Simulation summary

At the r²SCAN level, CuF₂ (space group #139) (remark: not the ground state) shows a magnetization M of 0.00 Bohr magnetons per atom.
According to SevenNet-l3i5 (machine-learned potential), Fe₃Ni₅ (space group #65) has a lowest zone-center optical phonon frequency (negative if imaginary) of 115.0 cm-1.
According to GGA-PBEsol, Hf₃SnO₂ (space group #12) has a Debye temperature from elastic constants of 334.2 K.
At the HSE level, Ta5Mo2 (space group C2/m) shows a computed E_gap of 0.00 eV.